HSE06-D3(BJ)//r²SCAN+rVV10 run on amorphous SiO2 (4.1 OH per nm²) after chemisorption of CoCp2 as O-Co(C5H5)* at O-H* sites with release of CpH, H2 adsorbed, 1.45 nm² supercell (remark: not checked against measurements; one patch of a glass that a learned potential made; the precursor's own reaction is doubtful; the slab has a lower form) finished: molecular adsorption energy (negative if bound) = 0.00 eV
rev-vdW-DF2//r²SCAN+rVV10 run on bare TiN(100) surface, tricarbonyl(1,3-cyclohexadiene)ruthenium adsorbed on a full inhibitor layer of 3-hexyne (bound by hexyne → C6H9* + ½ H2; 2.8 per nm²), less one molecule per cell,, 1.78 nm² supercell (remark: not checked against measurements) finished: molecular adsorption energy (negative if bound) = -0.72 eV
optB88-vdW//r²SCAN+rVV10 run on bare Ru(0001) slab, RuO4 adsorbed on a full inhibitor layer of octylphosphonic acid (bound by OctPO3H2 → PC8H18O3* + ½ H2; 5.7 per nm²), less one molecule per cell,, 1.57 nm² supercell (remark: not checked against measurements; the adsorbed precursor is ionized, so this holds only at about one per cell; the reference layer relaxed to a lower form) finished: molecular adsorption energy (negative if bound) = -1.36 eV
optB88-vdW//r²SCAN+rVV10 run on β-Si3N4(0001) with 6.0 OH and 6.0 NH per nm², carrying the product of O-H* + RuCp2 → O-Ru(C5H5)* + CpH, H2 adsorbed, 1.50 nm² supercell (remark: not checked against measurements; the slab has a lower form) finished: molecular adsorption energy (negative if bound) = -0.45 eV
optB88-vdW//r²SCAN+rVV10 run on hydroxylated monoclinic HfO2(-111), with 2.3 terminal OH and 2.3 bridging OH per nm², MoCl5 adsorbed on a full inhibitor layer of (dimethylamino)trimethylsilane (bound by SiMe3(NMe2) + H* → SiC3H9* + C2H7N; 3.1 per nm²), less one molecule per cell,, 1.31 nm² cell (remark: not checked against measurements; the reference layer relaxed to a lower form) finished: molecular adsorption energy (negative if bound) = -1.21 eV
r²SCAN+rVV10 run on bare Mo(110) slab, triisobutylaluminium adsorbed on a full inhibitor layer of aniline (bound by aniline → C6H6N* + ½ H2; 2.6 per nm²), 1.54 nm² supercell (remark: not checked against measurements) finished: molecular adsorption energy (negative if bound) = -1.15 eV
RPBE//r²SCAN+rVV10 run on bare W(110) slab, H2 adsorbed on a full inhibitor layer of 1,3-dimethylimidazol-2-ylidene (bound by IMe → C5H7N2* + ½ H2; 3.4 per nm²), 1.48 nm² supercell (remark: r2SCAN+rVV10 missed its lab check on layers' densities and losses) finished: molecular adsorption energy (negative if bound) = 0.01 eV
rev-vdW-DF2//r²SCAN+rVV10 run on hydroxylated wurtzite ZnO(0001), with 5.6 bridging OH per nm², HfCl4 adsorbed on a full inhibitor layer of (dimethylamino)trimethylsilane (bound by SiMe3(NMe2) + H* → SiC3H9* + C2H7N; 2.8 per nm²), less one molecule per cell,, 1.44 nm² cell (remark: not checked against measurements; includes a rearrangement of the surface; the polar slab has an unscreened field) finished: molecular adsorption energy (negative if bound) = -3.16 eV
r²SCAN+rVV10 run on bare Cu(111), (2,4-dimethylpentadienyl)(ethylcyclopentadienyl)ruthenium adsorbed on a full inhibitor layer of aniline (bound by aniline → C6H6N* + ½ H2; 5.4 per nm²), 1.48 nm² cell (remark: not checked against measurements) finished: molecular adsorption energy (negative if bound) = -0.52 eV
r²SCAN+rVV10 run on Cu2O(100) with 5.6 bridging OH per nm² (a model of copper's native oxide), carrying the product of O-H* + Mo(MeCp)(CO)2(NO) → O-Mo(CO)2(NO)* + MeCpH, H2 adsorbed, 1.43 nm² supercell (remark: not checked against measurements) finished: molecular adsorption energy (negative if bound) = -0.09 eV
RPBE//r²SCAN+rVV10 run on unpassivated (010)-oriented NiSi (Pnma axes, with b the smallest lattice constant), tetrakis(ethylmethylamido)hafnium adsorbed, 2.26 nm² supercell (remark: not checked against measurements; the slab has a lower form) finished: molecular adsorption energy (negative if bound) = 0.93 eV
optB88-vdW//r²SCAN+rVV10 run on amorphous WO3 with 4.1 OH/nm² (model of the native oxide on W), H2 adsorbed on a full inhibitor layer of trimethoxy(propyl)silane (bound by Si(nPr)(OMe)3 + H* → SiC5H13O2* + CH4O; 2.0 per nm²), 1.46 nm² supercell (remark: r2SCAN+rVV10 missed its lab check on layers' densities and losses; one patch of a glass that a learned potential made) finished: molecular adsorption energy (negative if bound) = -0.09 eV
rev-vdW-DF2//r²SCAN+rVV10 run on amorphous MoO3 with 4.1 OH per nm² (a model of molybdenum's native oxide), bis(ethylcyclopentadienyl)ruthenium adsorbed on a full inhibitor layer of aniline (bound by aniline + OH* → C6H6N* + H2O; 2.7 per nm²), 1.46 nm² cell (remark: not checked against measurements; one patch of a glass that a learned potential made) finished: molecular adsorption energy (negative if bound) = -0.83 eV
rev-vdW-DF2//r²SCAN+rVV10 run on amorphous Al2O3 with 7.2 OH per nm², trimethylindium adsorbed on a full inhibitor layer of aniline (bound by aniline + OH* → C6H6N* + H2O; 4.5 per nm²), 1.11 nm² cell (remark: not checked against measurements; one patch of a glass that a learned potential made; the slab has a lower form) finished: molecular adsorption energy (negative if bound) = -0.40 eV
optB88-vdW//r²SCAN+rVV10 run on wurtzite CoO(0001) with 5.7 bridging OH per nm² (a model of native cobalt oxide), tetrakis(dimethylamido)hafnium adsorbed on a full inhibitor layer of (dimethylamino)trimethylsilane (bound by SiMe3(NMe2) + H* → SiC3H9* + C2H7N; 2.8 per nm²), less one molecule per cell,, 1.40 nm² supercell (remark: not checked against measurements; this method nearly closes the oxide's gap) finished: molecular adsorption energy (negative if bound) = -0.67 eV
r²SCAN+rVV10 run on Si(100)-(2×1), with one H on each dimer atom, carrying the product of Si-H* + MoO2Cl2 → Si-MoO2Cl* + HCl (with one of its O inserted into a bond of the surface), H2 adsorbed, 1.18 nm² supercell (remark: not checked against measurements; a structure isn't fully relaxed; the precursor's own reaction is doubtful) finished: molecular adsorption energy (negative if bound) = -0.22 eV
optB88-vdW//r²SCAN+rVV10 run on Co(0001) with 1 ML of H in fcc hollow sites, MoO2Cl2 adsorbed, 0.84 nm² supercell (remark: not checked against measurements) finished: molecular adsorption energy (negative if bound) = -0.51 eV
rev-vdW-DF2//r²SCAN+rVV10 run on amorphous RuO2 film on Ru(0001) bearing 3.8 OH/nm² (model of the native oxide on Ru), HfCl4 adsorbed on a full inhibitor layer of pyridine (bound by pyridine → pyridine*; 1.9 per nm²), less one molecule per cell,, 1.57 nm² supercell (remark: not checked against measurements; a better pose may have been missed; its electronic state is in doubt; one patch of a glass that a learned potential made) finished: molecular adsorption energy (negative if bound) = -2.31 eV